Formula & Symmetry & Case & Method & Surface energy γ [J/m²] \\
\hline
Rb3NbTe2Se2(1 1 0) surface & Fmm2 & - & r²SCAN+rVV10 & 0.3 \\
Cu2SnSe2S & Cmc21 & (010) surface & r²SCAN+rVV10 & 0.5 \\